Computed values

In4P2AsSb in Pm | revTPSS | cell volume per atom: 29 Å3/atom
ordered CdTe$_{0.25}$Se$_{0.75}$ in Pm$\bar{3}$m | DFT (PBEsol) (remark: doubtful) | density of electronic states g(E) within roughly 0.4 eV on either side of the Fermi level: 0.234 states/eV per atom
ordered WS$_{0.25}$Se$_{1.75}$ in P3m1, neutral tungsten vacancy (V$_\text{W}$) (site 3 of 4), 36-atom host supercell, chemical potentials taken from the elemental phases | PET-OMat-S+D3(BJ) (machine-learned potential) | E$_{form}$: 4.8 eV
bcc gold(001), 11.6 Å thick film | revPBE | density of electronic states g(E) within roughly 0.2 eV on either side of the Fermi level: 0.281 states/eV per atom
Bi2Te3-type diindium tritelluride, atomically thin sheet, N = 3 layers | DFT-LDA | energy of cleavage: 0.4 J/m2
GaAl$_2$As$_3$ in Imm2, neutral aluminum vacancy (V$_\text{Al}$), 30-atom host supercell, chemical potentials taken from the elemental phases | PET-OMat-S (machine-learned potential) | E$_{form}$: 3.8 eV
Ga3AsBi2 in Cm, neutral Ga vacancy (next to 2 As and 2 Bi), 30-atom cell, from the pure elements | DFT (PBE) (remark: doubtful: it includes the strain energy of another functional's geometry) | E$_{form}$: 1.1 eV
In$_2$Ga$_2$AlAs$_5$ in Cm, neutral gallium vacancy (V$_\text{Ga}$) (site 2 of 2), 30-atom host supercell, chemical potentials taken from the elemental phases | DFT (PBE) (remark: doubtful: it includes the strain energy of another functional's geometry) | E$_{form}$: 2.6 eV
Rb$_2$Au$_2$IBr$_5$ in P1 | MS2 | hole conductivity effective mass (directional harmonic mean): 0.218 m_e
Mg3ZnS4 in P4/mmm, (110) surface, 5.1 Å film | DFT-LDA | surface energy γ: 0.5 J/m2
In2GaP2As in P3m1, (11-20) surface, 4.1 Å film | DFT-LDA | E$_{vac}$ − E$_{VBM}$: 5.5 eV
Ti$_3$CN$_2$ in I4/mmm, neutral nitrogen vacancy (V$_\text{N}$), 30-atom simulation cell | r2SCAN meta-GGA | density of electronic states g(E) within roughly 0.4 eV on either side of the Fermi level: 0.325 states/eV per atom